Ta2Ba3O8 [I41/a, no. 88], (001) face by r²SCAN → surface energy per unit area 0.68 J/m^2
AlCuS2 [R-3m, no. 166], wavelength: 250, thickness: 2000, diameter: 50, bias: 3, gap: HSE06, bands: semilocal by AMSET (on r2SCAN's bands) → electron mobility in the photodiode 227.2 cm² V⁻¹ s⁻¹, hole mobility in the photodiode 62.6 cm² V⁻¹ s⁻¹
La2Ni3Ga [P63/mmc] by GGA-PBEsol → formation enthalpy -0.38 eV atom⁻¹
AlSr2 [C2/m, no. 12] by r2SCAN, from the Fermi surface → mean plasma frequency 2.19 eV